According to HSE06, C₁₈H₂₂MgO₁₄ [P-1, #2] has a calculated least direct gap of 4.27 eV and a calculated band gap with spin-orbit coupling of 4.18 eV.